DFT results

crystal, space group, system, functional, remark, result, experiment
Ni2Pd4Si3(010) surface, "Amm2, no. 38", 21.2 Å slab, DFT-r2SCAN, -, surface energy 2.0 J m⁻², -
Rh3Cu, "Pm-3m, no. 221", -, DFT-PBE, -, mean atomic volume 14 Å^3/atom, -
Ba2OI2, Ibam, "neutral O vacancy, 30-atom cell, from the pure elements", DFT (LDA), -, E_f 6.2 eV, -
monoclinic ZrO2, P21/c, "(001) surface, 8.0 Å film", rSCAN, -, VBM depth below vacuum 7.5 eV, -
Ti4CaSrBa2O12, "Imm2, no. 44", -, DFT (LDA), doubtful: the cell and its end members may not have kept one structure, energy relative to the composition-weighted average of BaSrTi2O6 and BaCaTi2O6 in their Cm forms 1.178 meV per atom, -
Sn2GeSiO8, "Imm2, no. 44", "Bi_Sn (site 2 of 2), x_Bi = 16.7%", DFT-HSE06, -, calculated energy separation between the highest filled and lowest empty states 0.000 eV, -
Al4PAs3, Pmm2, "Sn substituting for As (site 2 of 2), 1 in 12", DFT-PBEsol, -, calculated widest gap in the density of states around E_F 0.760 eV; calculated energy separation between the highest filled and lowest empty states 0.000 eV, -
As2Te3, -, nanosheet, DFT-PBEsol, -, VBM depth below vacuum 4.8 eV, -
LiGeTaO5, C2/c, -, DFT-PBE, doubtful: it includes the strain energy of another functional's geometry, ΔH_f -2.3 eV per atom, -
InGa2AsSb2(11-20) surface, "P3m1, no. 156", 8.6 Å slab, DFT-PBEsol, -, CBM depth below vacuum 4.0 eV, -
SiC, "P3m1, no. 156", "Ga_Si (site 2 of 5), 1 out of 20", DFT (LDA), -, calculated widest gap in the density of states around E_F 1.468 eV; calculated energy separation between the highest filled and lowest empty states 0.000 eV, "undoped SiC (4H, P63mc): band gap 3.26 eV (300 K)"
Pt3Ti3Ge2Si(100) surface, "I-4m2, no. 119", 8.4 Å slab, DFT-PBE, -, surface energy 1.9 J m⁻², -
InAlPSb, "Pmm2, no. 25", "V_Al[0], 32-atom cell, chemical potentials of the pure elements", PET-OMat-S (machine-learned potential), -, E_f 2.4 eV, -
Co2LaGe(11-20) surface, "R-3m, no. 166", 6.1 Å slab, DFT (LDA), -, electron work function 3.8 eV, -
AlB2-type MoB2(11-20) surface, -, 10.6 Å slab, DFT (LDA), -, electron work function 5.6 eV, -
GaIn4P2Sb3, "Cm, no. 8", -, DFT-PBE, -, lattice constant a 7.692 Å; lattice parameter b 4.441 Å; lattice constant c 18.34 Å, -
InTi(11-20) surface, "P-6m2, no. 187", 9.3 Å slab, DFT-r2SCAN, -, electronic density of states near the Fermi level (within about 0.2 eV) 0.650 states/eV per atom; spin polarization around the Fermi energy -9.45 %; largest single-site spin moment (m_max) 1.158 Bohr magnetons, -
CuAl3, "Pm-3m, no. 221", -, DFT-r2SCAN, -, electronic density of states near the Fermi level (within about 0.4 eV) 0.347 states/eV per atom; modulus of rigidity (Hill average) 44.95 GPa; E_VRH 118.1 GPa; mixing energy relative to Al and Cu in the Fm-3m structure -32.84 meV per atom; Poisson's ratio ν_H in the Hill approximation 0.314; aggregate compressional wave velocity V_P 6.370 km/s, -
Hf2CN(110) surface, "P4/mmm, no. 123", 6.9 Å slab, MACE-MPA-0 (machine-learned potential), -, surface energy 1.8 J m⁻², -
MoWO6, "P4cc, no. 103", -, DFT-r2SCAN, -, lattice constant a 5.196 Å; lattice constant c 8.035 Å, -
Mg2SnGeO6, R3, -, MACE-MPA-0 (machine-learned potential), -, mean atomic volume 11 Å^3/atom, -
SnFeRu2(110) surface, "Fm-3m, no. 225", 6.5 Å slab, DFT-r2SCAN, doubtful, electron work function 4.5 eV, -
ZrHf2C3, "P-3m1, no. 164", "V_Zr[0], 24-atom cell, chemical potentials of the pure elements", optB88-vdW, doubtful: it includes the strain energy of another functional's geometry, E_f 9.3 eV, -
matlockite-type YOCl, -, "H_i[0], 24-atom cell, chemical potentials of the pure elements", DFT (LDA), doubtful: it includes the strain energy of another functional's geometry, E_f 3.3 eV, -
Ti3HfN4(010) surface, "C2/m, no. 12", 4.6 Å slab, DFT-PBE, -, electron work function 3.3 eV, -
SnCsI2Cl, "P4/mmm, no. 123", -, PET-OMAD-S (machine-learned potential), -, elastic Debye temperature θ_D 134.5 K, -
Mo3W, "Cmme, no. 67", -, PET-OMat-S (machine-learned potential), -, mean atomic volume 16 Å^3/atom, -
CuPd3(100) surface, "I4/mmm, no. 139", 7.6 Å slab, DFT-PBEsol, -, calculated band gap 0.0 eV, -
Bi2Na2S3Te, "Cm, no. 8", -, RPBE, doubtful: it includes the strain energy of another functional's geometry, ΔH_f -0.6 eV per atom, -
BiRh, -, "film with its surfaces parallel to the (10-10) planes, approximately 7 Å thick, with Zn on the outermost Bi sites", DFT-PBE, -, calculated band gap 0.0 eV, -
Mg4Al3In, R-3m, -, PET-MAD-S 1.6 (machine-learned potential), -, elastic Debye temperature θ_D 369.1 K, -
NiCoFe2, "Pmmm, no. 47", -, DFT (LDA), doubtful: it includes the strain energy of another functional's geometry, ΔH_f 0.0 eV per atom, -